First-principles data

| Compound | Symmetry | System | Theory | Remark | Result |
|---|---|---|---|---|---|
| Hf4Al3 | #191 | r2SCAN-optimized geometry | HSE06 | - | mean Fermi velocity 6.47 ×10⁵ m/s |
| C | Fd-3m | Mg on C's site next to interstitial H, charge +1, Cs but nearly C3v symmetry, local vibrational mode: the only one, mainly a stretch of C-H | PBEsol at r2SCAN's lattice | rough, as the stretch pulls hard on its neighbours | harmonic wavenumber 3870 cm-1 |
| alpha-aluminum(III) oxide | #167 | substitutional Sb on the Al site, charge -1, spin 1/2, about C3 symmetry, nucleus: Sb with 3 O at 2.08 Å, part of the defect and with the most spin | HSE06 | - | net f spin on the atom (in its PAW sphere) -0.001 electrons |
| (2×2)-O/Ru(0001) (0.25 ML, hcp hollow) | - | C atom (bonded to H, 2 C and Co; one of 9 alike) of intact adsorbed CoCp2, θ = 0.99 nm⁻² | RPBE ΔSCF on r2SCAN+rVV10 geometries | not checked against measurements; the hole is probably overscreened in this small cell | core-level C 1s binding-energy shift (relative to C bonded to 4 H in gaseous CH4, after adding the adsorbate-free surface's work function) -0.53 eV |
| the (201)[010] symmetric tilt grain boundary in rutile TiO2 | - | - | r²SCAN | may depend on the cell's size | radius of the largest interstitial hole, to the nearest nucleus 2.32 Å |
| 4H-SiC(0001), with one H on each top Si atom, after adsorbing 4.1 HCl per nm² | - | reaction HCl(g) → HCl(surface, split or whole), surface area of 0.98 nm² per cell | HSE06//r2SCAN+rVV10 | r2SCAN+rVV10 missed its lab check on metals; a rebuilt layer, which a real surface needn't reach; on the hexagonally stacked one of this polytype's two terraces | mean reaction energy (from zero up to this coverage) -0.39 eV; mean reaction energy (from 3.1 per nm² up to this coverage) -0.67 eV |
| SrAg2 | #74 | r2SCAN-relaxed structure, a < b < c | PBEsol + Boltzmann transport with a constant mean free path | not checked against measurements | transverse orbital magnetoresistance Δρ/ρ (averaged over three axes, with field times mean free path at 100 T nm) 2.2 %; transverse orbital magnetoresistance Δρ/ρ (averaged over three axes, with field times mean free path at 1000 T nm) 51 %; longitudinal orbital magnetoresistance Δρ/ρ (averaged over three axes, with field times mean free path at 100 T nm) 1.2 %; longitudinal orbital magnetoresistance Δρ/ρ (averaged over three axes, with field times mean free path at 1000 T nm) 18 % |
| reaction Ti(CH3C(CH2)CH3)CpCl2* → TiCpCl2* + CH3C(CH2)CH3* on Al-terminated γ-TiAl(110) | - | - | harmonic transition-state theory on rev-vdW-DF2 | this method missed its lab check on barriers; no saddle, as the path falls straight to the products | log10 of the forward rate constant in s⁻¹ (200 °C) 11.4; log10 of the forward rate constant in s⁻¹ (300 °C) 11.8; log10 of the forward rate constant in s⁻¹ (400 °C) 12.1; log10 of the backward rate constant in s⁻¹ (300 °C, per site at unit coverages) 0.9 |
| ZrBr⁺ formation from gas-phase ZrOBr (e⁻ + ZrOBr → ZrBr⁺ + O + 2e⁻) | - | - | PBE0-D3(BJ)//ωB97X-D3(BJ) | not checked against measurements | thermochemical threshold energy at 0 K 14.21 eV |
| zinc-blende boron monophosphide | - | substitutional O on the P site, charge state +1, free-carrier scattering neglected, defect concentration 1 × 10²⁰ cm⁻³ | HSE06 (partly with r2SCAN force constants) + T-matrix and Boltzmann transport | the same calculation in r2SCAN missed its lab check on dopants that give free carriers | lattice thermal conductivity at 300 K (with only the defect's mass change) 432 W/(m K); lattice thermal conductivity at 300 K (with only the defect's force-constant change) 216 W/(m K) |
| second activated complex formed as HBr splits the tin–oxygen bond of Sn(OH)3-OSn(OH)3 (a cluster mimicking SnO2) in aqueous solution | - | 3 further explicit waters, etchant at 1 mol/L, its parts already together, a path on which the metal first binds the new group; at this point: Sn-O breaks | B3LYP-D4/C-PCM | - | Sn-O distance (bond to the leaving group) 3.158 Å; magnitude of the imaginary frequency 47 cm-1 |
| the reaction CH2CHOH* → CH2COH* + H* on Ni(111) | - | - | RPBE//rev-vdW-DF2 | not checked against measurements | reaction energy (each species adsorbed separately) 0.00 eV |
| Mo(110) bearing 3.6 terrace Cl per nm² | - | etch step *MoCl + *Cl → MoCl2(g) (the Mo is an adatom, and takes Cl from the terrace), surface area of 1.12 nm² per cell | rev-vdW-DF2//r2SCAN+rVV10 | not checked against measurements; the open-shell product is less sure | reaction energy (to the separated products) 5.92 eV; desorption energy of the gaseous product 5.79 eV; desorption energy of the gaseous product (from its lowest adsorbed form found) 6.15 eV |
| dinickel silicide (Ni2Si) | #62 | (011)-oriented surface, outer planes as cut: Si2/Ni2/Ni2/Ni2 at depths of 0.0/0.2/1.0/1.4 Å, axes: 5.0 × 3.7 × 7.0 Å | r2SCAN+rVV10//rev-vdW-DF2 | not checked against measurements | surface energy 2.70 J/m2 |
| clean (100)-oriented TiN surface | - | C atom (in C3H5O2; bonded to 2 H and 2 C) of reacted EtCOOH (split into C3H5O2 (on Ti) and H (on Ti)), θ = 0.86 nm⁻² | r2SCAN ΔSCF on r2SCAN+rVV10 geometries | not checked against measurements; other products may be lower; the hole is probably overscreened in this small cell; a charge-transfer final state, so the main line may lie higher | core-level C 1s binding-energy shift (relative to C bonded to 2 H and 2 C in gaseous EtCOOH, after adding the adsorbate-free surface's work function) -2.46 eV; final-state (screening) part of the C 1s shift (relative to C bonded to 2 H and 2 C in gaseous EtCOOH, after adding the adsorbate-free surface's work function) -1.53 eV |
| hexacoordinate site on the (100) face of ScF3 | - | reaction Sc* + F* + Hacac(g) → Sc(acac)* + HF(g) at a top Sc atom (originally bonded to 6 F), surface area of 1.62 nm² per cell | HSE06-D3(BJ)//r2SCAN+rVV10 | not checked against measurements | reaction energy of the ligand's uptake -0.93 eV |
| SiO2(101) surface (α-cristobalite) bearing 4.9 OH/nm² as single silanols | - | reaction Zn-O-H* + HfCl4 → Zn-O-HfCl3* + HCl (next cycle's ligand exchange; following O-H* + ZnMe2 → O-ZnMe* + CH4 and then O-ZnMe* + H2O → O-Zn(OH)* + CH4; the grafted Zn is bonded to one O and one OH of the surface), A = 1.63 nm² per surface cell | HSE06-D3(BJ)//r2SCAN+rVV10 | r2SCAN+rVV10 missed its lab check on barriers | activation barrier (from the adsorbed state) 1.39 eV; transition-state energy (relative to the separated reactants) -0.69 eV; reverse barrier (from the adsorbed products) 0.07 eV; overall barrier (largest rise from any state to a later one, desorption included) 1.65 eV |
| capacitor stack at 0 V (film: wurtzite GaN (0001), both electrodes: Ru (0001)) | - | 8 cation planes thick, hcp Ru strained to fit the film, abrupt single-domain model | r2SCAN+rVV10 | not checked against measurements | out-of-plane electric field in the film (negative if it opposes the polarization) 3.1 MV/cm |
| a-HfO2 between two TiN(001) contacts | - | added O atom (bonded to 4 Ti at 1.89 to 1.90 Å; 3.2 Å into the electrode from the electrode's outer plane) at interstitial O (3.2 Å into the electrode from the electrode's outer plane) in a stack | LAK ΔSCF on r2SCAN geometries | atoms' shifts narrowly missed their lab check; one small model of the interface; the stack has a lower, rebuilt form; the shift's zero is unsure by a few tenths of an eV; includes this model's interface dipole | core-level O 1s binding-energy shift (relative to the mean line 3 to 5.5 Å from the metal in the amorphous HfO2 without the defect) -1.12 eV |
| nitrogen-doped diamond (Fd-3m, 0.781% of C sites substituted, 1.4×10²¹ cm⁻³) | - | neutral impurities periodically arranged on sites of 3m symmetry, undoped crystal's r2SCAN cell dimensions, no spin-orbit interaction | TASK on r2SCAN geometries | not checked against measurements | calculated mean energy of the minority-spin impurity band in the gap (above the valence band edge) 4.07 eV; calculated bottom of the minority-spin impurity band in the gap (above the valence band edge) 3.71 eV; calculated top of the minority-spin impurity band in the gap (above the valence band edge) 4.31 eV; filling of the minority-spin impurity band in the gap 0.0 %; share on N of the minority-spin impurity band in the gap 17 %; share on N's neighbors of the minority-spin impurity band in the gap 38 % |
| beta-trisilicon tetranitride | #176 | B-H pair (B_Si–H_i), charge -1, spin 1/2, about C1 symmetry, nucleus: N with 3 Si at 1.73 to 1.76 Å, 2.46 Å from the atom with the most spin | r2SCAN on HSE06 geometries | this charge is never the stable one; in a test radical the isotropic part was over 25% off the all-electron value | isotropic ¹⁴N hyperfine coupling a 5.82 MHz; axial ¹⁴N hyperfine coupling b (A∥ = a + 2b) 2.75 MHz |
| Al(CH3CH(CH2)CH3)2I adsorbed on Al-terminated Al3Ti(110) | - | - | r2SCAN+rVV10//rev-vdW-DF2 | the same calculation in rev-vdW-DF2 missed its lab check on binding energies; some starts fell apart, so it may be short-lived | harmonic free energy of adsorption at 10 Pa (200 °C) -0.10 eV; harmonic free energy of adsorption at 10 Pa (300 °C) 0.20 eV; harmonic free energy of adsorption at 10 Pa (400 °C) 0.50 eV |
| a-In–Ga–Zn–O with cation ratio In:Ga:Zn = 2:2:1 | - | O atom (bonded to 1 In, 1 Ga and 1 Zn; to 2 In, 1 Ga and 1 Zn without the defect; 3.72 Å from the defect) at interstitial H (charge -1; as a hydroxyl; nearest metals Zn at 2.5 Å, Ga at 2.5 Å, In at 2.7 Å, Ga at 2.8 Å and Ga at 2.8 Å) | LAK on r2SCAN geometries | such values missed their lab check; a learned potential made the glass; metals trap two of the electrons, and in HSE06 such forms are almost never as stable as charge +1 | quadrupole coupling C_Q of ¹⁷O 4.88 MHz |
| Si-Ge bond breaking by OH⁻(aq) in SiGe modeled as a Si(OH)3-GeH3 cluster | - | associative attack at 1 molar etchant, with 3 more water molecules included explicitly | LC-ωPBE-D3(BJ)/SMD//B3LYP-D4 | this method missed its lab check; ωB97M-V's barriers for Ge and SiGe are far above those from measured etch rates | Gibbs energy barrier at 25 °C (largest rise from the reactants or any minimum reached first) 55.0 kJ/mol; log10 of the Eyring rate per bond in s⁻¹ (25 °C, 1 mol/L of etchant) 3.2 |
| a-In–Ga–Zn–O with cation ratio In:Ga:Zn = 3:1:1 | - | In atom (bonded to 6 O at 2.13 to 2.39 Å), pristine, quenched model 1 | r2SCAN with semicore states | such values missed their lab check, which had only other elements; a learned potential made the glass | quadrupole coupling C_Q of ¹¹⁵In 165 MHz |
| interstitial H defect in the near-interface region of an Al2O3/4H-SiC(0001) stack | - | 3.7 Å into the amorphous Al2O3 from interface 1, the Si face, (0001), of 4H-SiC against Al2O3, bonded to 1 O at charge +1, bonded to 2 Al at charge -1, Fermi level at the VBM of 4H-SiC, against H2 molecules | HISS | one site in one model; not checked against measurements | formation energy (charge 0) 2.35 eV |
| fragmentation of adsorbed CCHCHCCHC into CCHCHC and CHC adspecies on Si-terminated TiSi2(111), Strukturbericht C54 | - | - | r2SCAN+rVV10//rev-vdW-DF2 | not checked against measurements; the surface itself rearranges | reaction energy (each species adsorbed separately) 0.81 eV |
| intermediate in the gas-phase exchange of ligands between Co(CH2CHCH2)(CO)3 and Al(CH3)2Cl to give CoCl(CO)3 and Al(CH2CHCH2)(CH3)2 | - | spin multiplicity 1, containing both the breaking and the forming bonds | r2SCAN-D4//ωB97X-D3(BJ) | not checked against measurements | enthalpy at 298 K relative to the separated reactants 11.0 kJ/mol |
| isolated Nb⁰–Pd⁰ atom pair | - | for the lowest-energy unrestricted determinant found | scalar-relativistic r2SCAN | - | net number of unpaired spins (0.8 Å apart) 3; net number of unpaired spins (0.9 Å apart) 3; net number of unpaired spins (1 Å apart) 3; net number of unpaired spins (1.1 Å apart) 3; net number of unpaired spins (1.2 Å apart) 3; net number of unpaired spins (1.3 Å apart) 3 |
| single Mo atom adsorbed on Al(100) | - | - | r2SCAN+rVV10 | this method missed its lab check on metal adatoms; probably depends on the cell's size; functionals disagree on its spin; one such structure, met by chance | adsorption energy from the free atom, once it has entered or rearranged the surface -5.555 eV |
| clean Mo(110) vs. amorphous SiO2 with 4.1 OH/nm² | - | initial uptake of MoOCl4 after the inhibitor 3-hexyne (100 Pa; a layer with a one-molecule gap in each cell wherever it stays), precursor pressure of 10 Pa | transition-state theory on r2SCAN+rVV10 (no better than guessing on published processes) | this method missed its lab check on sticking probabilities; first steps on ideal surfaces, not a film's selectivity; one patch of a glass that a learned potential made; the slab has a lower form; this approach missed its lab check on selectivity; uptake on Mo(110) may be too high | log10 of the uptake rate on Mo(110) over that on SiO2 (250 °C) 1.2; log10 of the uptake rate on Mo(110) over that on SiO2 (400 °C) 1.8; log10 of the uptake rate on Mo(110) over that on SiO2 (550 °C) 2.3 |
| the gas-phase reaction BMe2(OiPr) → BHMe2 + Me2CO | - | - | PBE0-D3(BJ) | not checked against measurements | reaction enthalpy at 298 K 195.7 kJ/mol; reaction entropy at 298 K and 1 bar 183 J/(mol K) |